We ran collision-limit rate theory on r2SCAN-D4//ωB97X-D3(BJ) on the gas-phase ligand exchange TiHCpCl2 + BH3 → TiH2CpCl + BH2Cl (remark: not checked against measurements; no saddle was found, and the real rate may be far lower; the pair may be trapped as a complex) and found that its log10 of an upper bound on the rate constant in cm³ molecule⁻¹ s⁻¹ (100 °C, high-pressure limit) is -22.2, its log10 of an upper bound on the rate constant in cm³ molecule⁻¹ s⁻¹ (200 °C, high-pressure limit) is -19.2, its log10 of an upper bound on the rate constant in cm³ molecule⁻¹ s⁻¹ (300 °C, high-pressure limit) is -17.2 and its log10 of an upper bound on the rate constant in cm³ molecule⁻¹ s⁻¹ (400 °C, high-pressure limit) is -15.9.
When HCOOH* → CHOH* + O* on Ru(10-15) precovered with 8.9 O/nm² (1.35 nm² surface supercell) is calculated with r2SCAN+rVV10//rev-vdW-DF2 (remark: the same calculation in rev-vdW-DF2 missed its lab check on clean surfaces' barriers; the layer rearranges into a higher form than its reference, and a lower one may exist; the barrier may be too high, as the path starts above the reactants' lowest state; the search may have missed a lower arrangement of the layer), the reverse activation barrier from the separately adsorbed products is 1.01 eV.
When a substitutional vanadium impurity at the Al site in ordered Ga₀.₇₅Al₀.₂₅P (P-43m) (chemically ordered alloy) is calculated with DFT-r2SCAN, the Bader charge of the V atom (defect charge +1) is 1.37 e, the Bader charge of the V atom (defect charge 0) is 1.31 e and the Bader charge of the V atom (defect charge -1) is 1.19 e.
We ran rev-vdW-DF2 on the dissociation of adsorbed SiH₃Cl into adsorbed SiH₃ and Cl on the Br-covered, Si-terminated TaSi₂(10-12) surface (7.9 Br nm⁻²) (1.53 nm² surface supercell) (remark: this method missed its lab check on clean surfaces' barriers; the layer has a lower arrangement that the search missed; the surface itself rearranges; the layer rearranges into a higher form than its reference, and a lower one may exist; may include a further rebuilding of the surface; it binds differently on the clean surface) and found that its energy of the transition state less that on the clean surface, both relative to the gas is 2.24 eV.
We ran PBEsol on r2SCAN geometries on Be diffusion via vacancies in W₂C (P-31m) (substitutional on the W site, paired with V_W) (remark: the same calculation in r2SCAN missed its lab check) and found that its activation energy of diffusion at a fixed vacancy concentration is 2.40 eV.
We ran binary-encounter-Bethe (BEB) theory on G0W0 levels//ωB97X-D3(BJ) on gaseous IrH2Cl (name: chlorodihydridoiridium) (remark: not checked against measurements) and found that its total electron-impact ionization cross section at 70 eV is 11.6 Å², its total electron-impact ionization cross section at 100 eV is 11.1 Å², its total electron-impact ionization cross section at 200 eV is 8.69 Å², its total electron-impact ionization cross section at 500 eV is 5.06 Å² and its total electron-impact ionization cross section at 1000 eV is 3.06 Å².
We ran r2SCAN on r2SCAN+rVV10 geometries on an N atom (bonded to 2 C and Si; one of 3 alike) of intact adsorbed SiH(NMe2)3 on bare Co(0001) (coverage 1.19 per nm²) (remark: at best metastable, as a reacted form is lower) and found that its Bader charge of N (ground state) is -1.58 e and its range of the initial-state N 1s shifts over the like atoms (highest less lowest) is 0.10 eV.
When a substitutional Pt impurity at the In site in zinc blende InSb (chemical potentials referenced to the elemental phases) is calculated with DFT-HSE06 (remark: an unsure finite-size correction; a hybrid suits this metal reservoir poorly; not checked against measurements), the formation energy with Fermi level at valence band top (charge +1) is 1.05 eV.